At the r²SCAN level, a (1 0 5)-oriented surface of La2GeS (space group I4_1/amd, no. 141) shows a surface formation energy of 0.86 J/m².